Computed values

K2PtTeSe (C2/m, #12) was studied in HSE06, where its mixing energy relative to K2PtTe2 and K2PtSe2 in the Immm structure equals 15.59 meV per atom.